Zr-doped β-Ga₂O₃ (C2/m, 1.67% of Ga sites substituted, 6.3×10²⁰ cm⁻³) (neutral dopant in a periodic supercell, site coordinated by 6 O, undoped r2SCAN lattice parameters, without SOC) was studied in r2SCAN (remark: not checked against measurements), where its mean energy of the Zr d level in the conduction band (above the valence band edge) equals 5.08 eV, its bottom of the Zr d level in the conduction band (above the valence band edge) equals 4.80 eV, its top of the Zr d level in the conduction band (above the valence band edge) equals 5.40 eV, its filling of the Zr d level in the conduction band equals 0.0 % and its share on Zr of the Zr d level in the conduction band equals 66 %.

R3m-structured InGaZnO₄ with 7.7×10²⁰ Zr atoms per cubic centimeter in place of 6.25% of its Ga atoms (layered Ga/Zn ordering, periodically repeated neutral impurities, r2SCAN lattice of the pure host crystal, spin-orbit coupling not included) was studied in LAK on r²SCAN geometries (remark: not checked against measurements), where its mean energy of the Zr d level in the conduction band (above the valence band edge) equals 4.95 eV, its bottom of the Zr d level in the conduction band (above the valence band edge) equals 4.65 eV, its top of the Zr d level in the conduction band (above the valence band edge) equals 5.13 eV, its filling of the Zr d level in the conduction band equals 0.0 % and its share on Zr of the Zr d level in the conduction band equals 59 %.

Within TASK on r²SCAN geometries, Zr-doped InGaZnO₄ (R3m, 11.1% of Zn sites substituted, 1.4×10²¹ cm⁻³) (layered Ga/Zn ordering, periodically repeated neutral impurities, r2SCAN lattice of the pure host crystal, spin-orbit coupling not included) (remark: not checked against measurements) is found to have a mean energy of the Zr d level in the conduction band (above the valence band edge) of 5.44 eV, a bottom of the Zr d level in the conduction band (above the valence band edge) of 5.33 eV, a top of the Zr d level in the conduction band (above the valence band edge) of 5.60 eV, a filling of the Zr d level in the conduction band of 0.0 % and a share on Zr of the Zr d level in the conduction band of 67 %.

SnO2 (P42/mnm) with Zr on 3.12% of the Sn sites (8.6×10²⁰ cm⁻³) (periodic array of neutral dopants, at the undoped r2SCAN lattice, no spin-orbit coupling) was studied in TASK on r²SCAN geometries (remark: not checked against measurements), where its mean energy of the Zr d level in the conduction band (above the valence band edge) equals 5.90 eV, its bottom of the Zr d level in the conduction band (above the valence band edge) equals 5.08 eV, its top of the Zr d level in the conduction band (above the valence band edge) equals 6.49 eV, its filling of the Zr d level in the conduction band equals 0.0 % and its share on Zr of the Zr d level in the conduction band equals 60 %.

Zr-doped InGaZnO₄ (R3m, 25% of Ga sites substituted, 3.1×10²¹ cm⁻³) (layered Ga/Zn ordering, periodically repeated neutral impurities, r2SCAN lattice of the pure host crystal, spin-orbit coupling not included) was studied in HSE06 on r²SCAN geometries (remark: not checked against measurements), where its mean energy of the Zr d level in the conduction band (above the valence band edge) equals 6.42 eV, its bottom of the Zr d level in the conduction band (above the valence band edge) equals 5.95 eV, its top of the Zr d level in the conduction band (above the valence band edge) equals 6.76 eV, its filling of the Zr d level in the conduction band equals 0.0 % and its share on Zr of the Zr d level in the conduction band equals 59 %.

Zr-doped InGaZnO₄ (R3m, 25% of In sites substituted, 3.1×10²¹ cm⁻³) (layered Ga/Zn ordering, periodically repeated neutral impurities, r2SCAN lattice of the pure host crystal, spin-orbit coupling not included) was studied in TASK on r²SCAN geometries (remark: not checked against measurements), where its mean energy of the Zr d level in the conduction band (above the valence band edge) equals 5.33 eV, its bottom of the Zr d level in the conduction band (above the valence band edge) equals 4.68 eV, its top of the Zr d level in the conduction band (above the valence band edge) equals 6.22 eV, its filling of the Zr d level in the conduction band equals 0.0 % and its share on Zr of the Zr d level in the conduction band equals 65 %.